First-principles data

harmonic transition-state theory on rev-vdW-DF2 gives the reaction SiICH3* → CH3* + SiI* on Si-terminated HfSi(210) (axes b < c < a) (remark: this method missed its lab check on barriers) a log10 of the forward rate constant in s⁻¹ (200 °C) of -0.7, a log10 of the forward rate constant in s⁻¹ (300 °C) of 1.7, a log10 of the forward rate constant in s⁻¹ (400 °C) of 3.4 and a log10 of the backward rate constant in s⁻¹ (300 °C, per site at unit coverages) of 8.1.